With HSE06 hybrid DFT, we obtain for yttrium cobalt titanium oxide (Y2CoTiO6) (P21/c, No. 14) a calculated band gap of 3.82 eV.
With HSE06 hybrid DFT, we obtain for zirconium iron ruthenium carbide (ZrFeRu2C) (P4/mmm, No. 123) a calculated band gap of 0.00 eV.
With HSE06 hybrid DFT, we obtain for silver tin telluride (Ag2Sn3Te4) (C2/m, No. 12) a calculated band gap of 0.40 eV.
Calculations on UH4I5 (I4, No. 79) with HSE06 hybrid DFT yield a calculated band gap of 1.57 eV.
With HSE06 hybrid DFT, we obtain for calcium silver plutonium chloride (CaAgPuCl6) (P-31c, No. 163) a calculated band gap of 3.50 eV.
With HSE06 hybrid DFT, we obtain for Y2MgHfO6 (P21/c) a calculated band gap of 6.41 eV.
Calculations on Ce2PrSmN4 (P2/m) with HSE06 hybrid DFT (remark: 4f levels left out) yield a calculated band gap of 0.00 eV.
Calculations on PdPt7Ge2Bi2 (I4/mmm, No. 139) with HSE06 hybrid DFT yield a calculated band gap of 0.00 eV.